First-principles data

Compound; Symmetry; System; Theory; Remark; Result
amorphous Al2O3 on amorphous InGaZn4O7; -; "Zn atom (bonded to 6 O at 1.93 to 2.29 Å; 0.1 Å into the amorphous Al2O3 from the interface) in a stack"; HSE06 ΔSCF; "atoms' shifts narrowly missed their lab check; one small model of the interface; includes this model's interface dipole"; Zn 2p core-electron binding energy shift (ΔCEBE), with the a-InGaZn4O7 interior average set to zero -0.40 eV
low-density a-InGaZnO4 (ρ = 5.24 g/cm³); -; "Zn atom (neighbours O at 1.93, 1.96, 1.96 and 2.11 Å; nearest metal Ga at 2.93 Å), defect-free, quenched sample 8"; LAK ΔSCF on r2SCAN geometries; "not checked against measurements; a learned potential made the glass"; Zn 2p BE shift vs. mean Zn BE of the defect-free film 0.03 eV
amorphous indium-zinc oxide (2:1 In:Zn); -; "Zn atom (with a share of the trapped electrons; neighbours O at 1.90, 1.94 and 2.19 Å; nearest metal In at 2.72 Å; 1.76 Å from the defect) at an O vacancy holding one H (charge -1; as H on metal; the missing O was bonded to 3 In and 1 Zn; nearest metals Zn at 1.8 Å, In at 1.8 Å, In at 2.2 Å, Zn at 2.9 Å and In at 3.2 Å)"; LAK ΔSCF on r2SCAN geometries; "not checked against measurements; a learned potential made the glass; it may ionize in a larger cell; metals trap two of the electrons, and in HSE06 such forms are almost never as stable as charge +1; without the cell's charged background, about 0.2 eV higher per unit of positive charge"; Zn 2p BE shift vs. mean Zn BE of the defect-free film -0.07 eV
amorphous indium-zinc oxide (1:2 In:Zn); -; "Zn atom (neighbours O at 1.93, 2.00 and 2.02 Å; H at 1.69 Å; nearest metal Zn at 3.06 Å; 1.69 Å from the defect) at an O vacancy holding one H (charge +1; as H on metal; the missing O was bonded to 3 In and 1 Zn; nearest metals Zn at 2.1 Å, In at 2.1 Å, In at 2.6 Å, In at 3.1 Å and In at 3.2 Å)"; LAK ΔSCF on r2SCAN geometries; "not checked against measurements; a learned potential made the glass; without the cell's charged background, about 0.2 eV higher per unit of positive charge"; Zn 2p BE shift vs. mean Zn BE of the defect-free film -0.04 eV
amorphous In-Zn oxide (In:Zn = 5:1); -; "Zn atom (neighbours O at 1.82, 1.91, 1.99 and 2.25 Å; nearest metal Zn at 2.88 Å; 2.77 Å from the defect) at interstitial H (charge +1; as a hydroxyl; nearest metals Zn at 2.6 Å, In at 2.7 Å, Zn at 2.8 Å, In at 2.9 Å and In at 3.2 Å)"; HSE06 ΔSCF on r2SCAN geometries; "not checked against measurements; a learned potential made the glass; without the cell's charged background, about 0.2 eV higher per unit of positive charge"; Zn 2p BE shift vs. mean Zn BE of the defect-free film 0.59 eV
a-InGaZnO (In:Ga:Zn = 10:1:1); -; "Zn atom (neighbours O at 1.91, 1.93, 1.98 and 2.03 Å; nearest metal In at 3.05 Å; 2.22 Å from the defect) at interstitial H (charge +1; as a hydroxyl; nearest metals Zn at 2.2 Å, In at 2.6 Å, In at 2.7 Å, In at 2.8 Å and In at 2.9 Å)"; r2SCAN ΔSCF; "not checked against measurements; a learned potential made the glass; without the cell's charged background, about 0.2 eV higher per unit of positive charge"; Zn 2p BE shift vs. mean Zn BE of the defect-free film 0.14 eV
amorphous indium-zinc oxide (1:3 In:Zn); -; "Zn atom (with a share of the trapped electrons; neighbours O at 1.90, 1.94 and 1.99 Å; nearest metal In at 2.66 Å; 2.36 Å from the defect) at interstitial H (charge -1; as a hydroxyl; nearest metals Zn at 2.4 Å, Zn at 2.4 Å, In at 2.5 Å, In at 2.6 Å and Zn at 3.4 Å)"; r2SCAN ΔSCF; "not checked against measurements; a learned potential made the glass; it may ionize in a larger cell; metals trap two of the electrons, and in HSE06 such forms are almost never as stable as charge +1; without the cell's charged background, about 0.2 eV higher per unit of positive charge"; Zn 2p BE shift vs. mean Zn BE of the defect-free film -0.40 eV
zincite (ZnO); -; N substitutional on O adjacent to a S substitutional on O (N_O–S_O), charge -1, atom: Zn with 1 N at 1.90 Å, 2 O at 2.00 to 2.01 Å and 1 S at 2.27 Å, 1.9 Å from the defect; r2SCAN ΔSCF; such values missed their lab check, which had only other elements; "Zn 2p core-level shift relative to the perfect crystal -0.85 eV; Zn 2p BE shift due to initial-state effects, relative to the perfect lattice -0.23 eV; final-state relaxation contribution to the Zn 2p BE shift from the perfect-lattice value -0.62 eV"
a-InGaZnO (In:Ga:Zn = 3:2:1); -; "Zn atom (neighbours O at 1.92, 1.94, 2.04 and 2.13 Å; nearest metal Ga at 3.02 Å), defect-free, quenched sample 2"; HSE06 ΔSCF on r2SCAN geometries; "not checked against measurements; a learned potential made the glass"; Zn 2p BE shift vs. mean Zn BE of the defect-free film 0.25 eV
amorphous In-Ga-Zn oxide (In:Ga:Zn = 1:2:1); -; "Zn atom (neighbours O at 1.94, 2.01 and 2.04 Å; H at 1.67 Å; nearest metal Ga at 2.85 Å; 1.67 Å from the defect) at interstitial H (charge -1; as H on metal; nearest metals Zn at 1.7 Å, Ga at 1.9 Å, Ga at 2.5 Å, Ga at 2.8 Å and Zn at 3.1 Å)"; LAK ΔSCF on r2SCAN geometries; "not checked against measurements; a learned potential made the glass; usually not the lowest form at this charge; includes a lasting rearrangement of the glass; without the cell's charged background, about 0.2 eV higher per unit of positive charge"; Zn 2p BE shift vs. mean Zn BE of the defect-free film 0.29 eV
a-InGaZnO (In:Ga:Zn = 1:3:6); -; "Zn atom (with a share of the trapped electrons; neighbours O at 1.93 and 1.98 Å; nearest metal Zn at 2.47 Å; 1.63 Å from the defect) at an O vacancy holding one H (charge -1; as H on metal; the missing O was bonded to 1 Ga and 3 Zn; nearest metals Zn at 1.4 Å, Zn at 1.4 Å, Zn at 1.6 Å, Zn at 3.4 Å and Zn at 3.4 Å)"; r2SCAN ΔSCF; "not checked against measurements; a learned potential made the glass; metals trap two of the electrons, and in HSE06 such forms are almost never as stable as charge +1; without the cell's charged background, about 0.2 eV higher per unit of positive charge"; Zn 2p BE shift vs. mean Zn BE of the defect-free film 0.14 eV
amorphous gallium-zinc oxide (2:1 Ga:Zn); -; "Zn atom (neighbours O at 1.91, 1.93, 2.06 and 2.11 Å; nearest metal Zn at 2.74 Å; 3.86 Å from the defect) at an O vacancy (charge +2; the missing O was bonded to 1 Ga and 2 Zn; nearest metals Ga at 1.9 Å, Zn at 2.9 Å, Ga at 2.9 Å, Zn at 3.0 Å and Zn at 3.1 Å)"; r2SCAN ΔSCF; "not checked against measurements; a learned potential made the glass; without the cell's charged background, about 0.2 eV higher per unit of positive charge"; Zn 2p BE shift vs. mean Zn BE of the defect-free film 0.20 eV
amorphous gallium-zinc oxide (1:2 Ga:Zn); -; "Zn atom (with a share of the trapped electrons; neighbours O at 1.95, 1.98 and 1.98 Å; nearest metal Zn at 2.59 Å; 2.32 Å from the defect) at interstitial H (charge -1; as a hydroxyl; nearest metals Zn at 2.3 Å, Zn at 2.4 Å, Ga at 2.6 Å, Ga at 2.6 Å and Ga at 2.9 Å)"; HSE06 ΔSCF on r2SCAN geometries; "not checked against measurements; a learned potential made the glass; metals trap two of the electrons, and in HSE06 such forms are almost never as stable as charge +1; without the cell's charged background, about 0.2 eV higher per unit of positive charge"; Zn 2p BE shift vs. mean Zn BE of the defect-free film 0.27 eV
a-InGaZnO (In:Ga:Zn = 1:1:4); -; "Zn atom (neighbours O at 1.94, 1.95, 1.96 and 2.01 Å; nearest metal Zn at 2.95 Å), defect-free, quenched sample 2"; LAK ΔSCF on r2SCAN geometries; "not checked against measurements; a learned potential made the glass"; Zn 2p BE shift vs. mean Zn BE of the defect-free film -0.18 eV
amorphous indium-zinc oxide (1:1 In:Zn); -; "Zn atom (with a share of the trapped electrons; neighbours O at 2.01, 2.03 and 2.04 Å; nearest metal Zn at 2.71 Å; 4.76 Å from the defect) at interstitial H (charge -1; as a hydroxyl; nearest metals In at 2.6 Å, In at 2.7 Å, In at 2.7 Å, Zn at 2.9 Å and Zn at 3.1 Å)"; HSE06 ΔSCF on r2SCAN geometries; "not checked against measurements; a learned potential made the glass; metals trap two of the electrons, and in HSE06 such forms are almost never as stable as charge +1; includes a lasting rearrangement of the glass; without the cell's charged background, about 0.2 eV higher per unit of positive charge"; Zn 2p BE shift vs. mean Zn BE of the defect-free film 0.19 eV
amorphous In-Ga-Zn oxide (In:Ga:Zn = 2:1:2); -; "Zn atom (with a share of the trapped electrons; neighbours O at 1.99, 2.06 and 2.14 Å; nearest metal Zn at 2.50 Å; 1.78 Å from the defect) at an O vacancy (charge 0; the missing O was bonded to 1 In, 1 Ga and 2 Zn; nearest metals Zn at 1.6 Å, Ga at 1.8 Å, Zn at 1.8 Å, In at 2.9 Å and Zn at 3.4 Å)"; LAK ΔSCF on r2SCAN geometries; "not checked against measurements; a learned potential made the glass"; Zn 2p BE shift vs. mean Zn BE of the defect-free film 0.04 eV
a-SiO2/a-InGaZnO4 stack; -; "Zn atom (bonded to 4 O at 1.94 to 2.00 Å; 4.1 Å from the defect's centre; 3.1 Å into the amorphous InGaZnO4 from the interface) at a Ga vacancy with added H (charge -2; 2.9 Å into the amorphous InGaZnO4 from the interface) in a stack"; HSE06 ΔSCF; "atoms' shifts narrowly missed their lab check; one small model of the interface; includes a wider rearrangement of the stack"; Zn 2p chemical shift from the average binding energy in the bulk-like region of the amorphous InGaZnO4 in the absence of the defect -0.48 eV
diamond cubic Si; No. 227; substitutional N impurity adjacent to a substitutional Zn impurity (N_Si–Zn_Si), charge -1, atom: Zn with 3 Si at 2.34 Å and 1 N at 2.90 Å, part of the defect; HSE06 ΔSCF on r2SCAN geometries; "such values missed their lab check, which had only other elements; one k-point can split like atoms by about 0.3 eV"; Zn 2p core-level binding energy shift relative to substitutional Zn on the Si site in charge state -2 0.94 eV
a-InGaZnO (In:Ga:Zn = 1:3:2); -; "Zn atom (neighbours O at 1.92, 1.96 and 1.98 Å; H at 1.76 Å; nearest metal Ga at 2.96 Å; 1.76 Å from the defect) at interstitial H (charge -1; as H on metal; nearest metals Zn at 1.8 Å, In at 1.8 Å, Ga at 2.6 Å, Zn at 2.9 Å and Zn at 3.0 Å)"; r2SCAN ΔSCF; "not checked against measurements; a learned potential made the glass; usually not the lowest form at this charge; without the cell's charged background, about 0.2 eV higher per unit of positive charge"; Zn 2p BE shift vs. mean Zn BE of the defect-free film -0.21 eV
amorphous In-Ga-Zn oxide (In:Ga:Zn = 2:1:1); -; "Zn atom (neighbours O at 2.01, 2.09, 2.11, 2.16, 2.19 and 2.22 Å; nearest metal In at 2.99 Å), defect-free, quenched sample 2"; LAK ΔSCF on r2SCAN geometries; "not checked against measurements; a learned potential made the glass"; Zn 2p BE shift vs. mean Zn BE of the defect-free film -0.27 eV
a-InGaZnO (In:Ga:Zn = 5:1:6); -; "Zn atom (neighbours O at 1.94, 1.96, 1.98 and 2.06 Å; nearest metal Zn at 2.92 Å; 2.43 Å from the defect) at interstitial H (charge +1; as a hydroxyl; nearest metals Zn at 2.4 Å, Zn at 2.5 Å, In at 2.5 Å, Zn at 2.5 Å and Ga at 2.6 Å)"; r2SCAN ΔSCF; "not checked against measurements; a learned potential made the glass; without the cell's charged background, about 0.2 eV higher per unit of positive charge"; Zn 2p BE shift vs. mean Zn BE of the defect-free film 0.40 eV
a-InGaZnO (In:Ga:Zn = 1:1:2); -; "Zn atom (neighbours O at 1.94, 1.97 and 2.09 Å; H at 1.67 Å; nearest metal Zn at 2.63 Å; 1.67 Å from the defect) at an O vacancy holding one H (charge +1; as H on metal; the missing O was bonded to 1 In and 2 Zn; nearest metals Zn at 1.8 Å, Zn at 1.9 Å, In at 2.8 Å, Zn at 2.8 Å and Zn at 3.3 Å)"; LAK ΔSCF on r2SCAN geometries; "not checked against measurements; a learned potential made the glass; without the cell's charged background, about 0.2 eV higher per unit of positive charge"; Zn 2p BE shift vs. mean Zn BE of the defect-free film 0.21 eV
amorphous In-Ga-Zn oxide (In:Ga:Zn = 2:1:3); -; "Zn atom (neighbours O at 1.91, 1.94, 2.00 and 2.03 Å; nearest metal Ga at 2.90 Å; 2.27 Å from the defect) at an O vacancy (charge +2; the missing O was bonded to 1 In and 2 Zn; nearest metals Zn at 2.2 Å, Zn at 2.3 Å, In at 2.4 Å, Zn at 3.1 Å and In at 3.1 Å)"; HSE06 ΔSCF on r2SCAN geometries; "not checked against measurements; a learned potential made the glass; without the cell's charged background, about 0.2 eV higher per unit of positive charge"; Zn 2p BE shift vs. mean Zn BE of the defect-free film 0.15 eV
amorphous indium-zinc oxide (1:5 In:Zn); -; "Zn atom (neighbours O at 1.92, 1.98 and 2.00 Å; H at 1.71 Å; nearest metal Zn at 2.85 Å; 1.71 Å from the defect) at an O vacancy holding one H (charge +1; as H on metal; the missing O was bonded to 4 Zn; nearest metals Zn at 1.8 Å, Zn at 1.8 Å, Zn at 2.4 Å, Zn at 2.9 Å and Zn at 3.1 Å)"; r2SCAN ΔSCF; "not checked against measurements; a learned potential made the glass; without the cell's charged background, about 0.2 eV higher per unit of positive charge"; Zn 2p BE shift vs. mean Zn BE of the defect-free film 0.03 eV
amorphous gallium-zinc oxide (1:5 Ga:Zn); -; "Zn atom (with a share of the trapped electrons; neighbours O at 1.95 and 1.96 Å; H at 2.00 Å; nearest metal Zn at 2.46 Å; 1.44 Å from the defect) at an O vacancy holding one H (charge -1; as H on metal; the missing O was bonded to 4 Zn; nearest metals Zn at 1.4 Å, Zn at 1.6 Å, Zn at 1.8 Å, Zn at 2.2 Å and Zn at 3.6 Å)"; HSE06 ΔSCF on r2SCAN geometries; "not checked against measurements; a learned potential made the glass; metals trap two of the electrons, and in HSE06 such forms are almost never as stable as charge +1; without the cell's charged background, about 0.2 eV higher per unit of positive charge"; Zn 2p BE shift vs. mean Zn BE of the defect-free film 0.18 eV